Simulation summary

hybrid DFT (HSE06) run on Zn4Se3S (P-43m), S vacancy (remark: further charges may be stable) finished: ε(0/2+) − E_v = 1.56 eV, E_c − ε(0/2+) = 1.03 eV, ε(2-/0) − E_v = 2.52 eV, E_c − ε(2-/0) = 0.06 eV